First-principles data

Q: What does DFT (PBEsol) give for Cl substituting for Cu at the (112)[1-10] symmetric tilt grain boundary in θ-CuAl2 (one solute atom per 0.83 nm²) (remark: not checked against measurements; the solute relaxes over 1 Å off that site)?
A: The energy change on moving the solute from a substitutional site in bulk CuAl2 to the most stable segregation site is -1.55 eV.